Calculated properties

wurtzite Al$_{0.75}$Sc$_{0.25}$N alloyed with La at 8.33% of the cation sites, (0001) thin film under -2% biaxial strain, one quasirandom Al$_{32}$Sc$_{12}$La$_4$N$_{48}$ supercell, monodomain state
functional: r²SCAN+rVV10
remark: not checked against measurements
33 component of the piezoelectric stress tensor e: 1.90 C/m²
31 component of the piezoelectric stress tensor e: -0.71 C/m²
15 component of the piezoelectric stress tensor e: -0.60 C/m²
substrate-clamped piezoelectric coefficient (e$_{31}$,f): -1.59 C/m²